Calculated properties

Within HSE06-D3//r2SCAN+rVV10, CO2 adsorbed on 4H-SiC(0001), with one OH on each top Si atom (coverage 1.02 per nm², intact) (remark: not checked against measurements; an idealized termination) is found to have an adsorption energy (negative if bound) of -0.21 eV.

CO adsorbate on a hydroxylated TiO2(001) anatase surface with a terminal OH coverage of 4.7 per nm² (coverage 0.78 per nm², intact) was studied in ωB97M-V//r2SCAN+rVV10 (remark: not checked against measurements; the real surface's reconstruction is left out), where its adsorption energy (negative if bound) equals -0.23 eV.

HCOOH adsorbate on hydroxylated hexagonal wurtzite ZnO(10-10) with surface densities of 3.0 nm⁻² terminal OH, 3.0 nm⁻² bridging OH and 3.0 nm⁻² H2O (coverage 0.75 per nm², intact) was studied in HSE06-D3//r2SCAN+rVV10 (remark: not checked against measurements; at best metastable, as a reacted form is lower in r2SCAN+rVV10), where its adsorption energy (negative if bound) equals -0.82 eV.

the acetylacetonate species Ir(C2H4)2(acac) adsorbed on the (211) face of iridium (acac: acetylacetonate) was studied in r2SCAN+rVV10//rev-vdW-DF2 (remark: the same calculation in rev-vdW-DF2 missed its lab check), where its adsorption energy (negative if bound) equals -3.92 eV and its formation energy (against Ir(s), CH4(g), H2O(g) and H2(g)) equals 7.71 eV.

Within r2SCAN+rVV10, YCp3 adsorbed on α-cristobalite SiO2(101) with 4.9 single silanols per nm² (coverage 0.61 per nm², intact) (remark: this method missed its lab check) is found to have an adsorption energy (negative if bound) of -1.48 eV.

Ti(OiPr)4 adsorbed on Ru(0001), with a full layer of H in fcc hollows (coverage 0.63 per nm², intact) was studied in vdW-DF2 (remark: not checked against measurements), where its adsorption energy (negative if bound) equals -0.95 eV.

(benzene)(1,3-cyclohexadiene)ruthenium adsorbed on bare α-MoO3(010) (coverage 0.77 per nm², intact) was studied in rev-vdW-DF2//r2SCAN+rVV10 (remark: not checked against measurements; the gap nearly closes, so it's sensitive to the cell and method), where its adsorption energy (negative if bound) equals -1.13 eV.

adsorbed GaCl3 on amorphous InGaZnO4 at an OH coverage of 6.9 groups per nm² (coverage 0.86 per nm², intact) was studied in r2SCAN+rVV10 (remark: not checked against measurements; one small patch, and a learned potential made the glass; counts from the monomer, though the vapour can be largely dimers; the surface is metastable, as it has a lower form; at best metastable, as a reacted form is lower in r2SCAN+rVV10), where its adsorption energy (negative if bound) equals -2.22 eV.

Within r2SCAN+rVV10, Mo(CO)6 adsorbed on W(110), with half a layer of O in threefold hollows (2×1) (coverage 0.88 per nm², intact) (remark: not checked against measurements; at best metastable, as a reacted form is lower in r2SCAN+rVV10; a bond of the surface opens) is found to have an adsorption energy (negative if bound) of -1.42 eV.

Within RPBE//rev-vdW-DF2, MoOCl4 adsorbed on Si-terminated Mo3Si(110) (remark: the same calculation in rev-vdW-DF2 missed its lab check) is found to have an adsorption energy (negative if bound) of -1.64 eV and a formation energy (against Mo(s), HCl(g), H2O(g) and H2(g)) of -2.32 eV.

Within r2SCAN+rVV10, Ti(C5Me5)(OMe)3 adsorbed on bare Cu(111) (coverage 0.67 per nm², intact) (remark: this method missed its lab check) is found to have an adsorption energy (negative if bound) of -1.53 eV.

MoF4 on Si-terminated Mo5Si3(110) was studied in RPBE//rev-vdW-DF2 (remark: the same calculation in rev-vdW-DF2 missed its lab check), where its adsorption energy (negative if bound) equals -1.23 eV and its formation energy (against Mo(s), HF(g) and H2(g)) equals -1.26 eV.

MgCp2 adsorbed on bare Si0.5Ge0.5(100), with buckled dimers (p(2×2)) (coverage 0.82 per nm², intact) was studied in RPBE-D3//r2SCAN+rVV10 (remark: the same calculation in r2SCAN+rVV10 missed its lab check; partly dissociated, with a bond stretched by over 18%; one random arrangement of the alloy), where its adsorption energy (negative if bound) equals -1.57 eV.

H2/Ni(111) was studied in RPBE//rev-vdW-DF2 (remark: the same calculation in rev-vdW-DF2 missed its lab check), where its adsorption energy (negative if bound) equals 0.00 eV.

CH3C(CH2)OH on Si-terminated CoSi2(111) was studied in rev-vdW-DF2 (remark: this method missed its lab check), where its adsorption energy (negative if bound) equals -0.81 eV and its formation energy (against CH4(g), H2O(g) and H2(g)) equals 2.53 eV.

cyclo[C(CH2CH3)(SiH3)CHCHCHCH] adsorbed on Ni/Si-terminated NiSi(010) (axes b < a < c) was studied in RPBE//rev-vdW-DF2 (remark: the same calculation in rev-vdW-DF2 missed its lab check), where its adsorption energy (negative if bound) equals -0.92 eV and its formation energy (against CH4(g), SiH4(g) and H2(g)) equals 7.41 eV.